First-principles data

Crystal  Space group  Functional  Bulk modulus [GPa]
In4P2AsSb  P3m1  LDA  60